Task: estimate the BEEF-vdW result for La₂NiSn in Pnma, #62.
Answer: DOS near EF (about ±0.4 eV) 0.885 states/eV per atom